Simulation summary

N on O's site with added H near the interface of amorphous Al2O3 on amorphous InGa3Zn2O8 (6.3 Å into the amorphous InGa3Zn2O8 from interface 1) was studied in TASK (remark: one site in one model; the passivant doesn't stay bonded at the defect; includes a wider rearrangement of the stack; an unsure charge correction; the same calculation in HSE06 missed its lab check), where its defect level (+5/0) above E_V of a-InGa3Zn2O8 equals 1.66 eV and its defect level (+4/0) above E_V of a-InGa3Zn2O8 equals 1.62 eV.

Within r2SCAN, N on O's site with added H near the interface of amorphous HfO2 on amorphous InGa3Zn2O8 (2.3 Å into the amorphous InGa3Zn2O8 from interface 1) (remark: one site in one model; a metastable level in HSE06; the glass itself may hold the carrier; the passivant doesn't stay bonded at the defect; includes a wider rearrangement of the stack; its depth differs with its charge; the same calculation in HSE06 missed its lab check) is found to have a defect level (+5/+4) above E_V of a-InGa3Zn2O8 of 1.44 eV and a defect level (+4/+2) above E_V of a-InGa3Zn2O8 of 1.11 eV.